Simulation summary

* monoclinic ordered In0.4Al0.4Ga0.2As (space group C2): LDA hole mass (harmonic mean over directions) 0.119 m_e, energy of mixing from In2Ga3As5 and In2Al3As5 in the C2 structure 1.067 meV/atom
* MgZnSe2 (space group R3m): PBEsol hole mass (harmonic mean over directions) 0.299 m_e, shear modulus (Hill average) 19.88 GPa, Young's modulus (Hill average) 53.20 GPa, elastic constant C11 87.03 GPa, elastic constant C12 40.34 GPa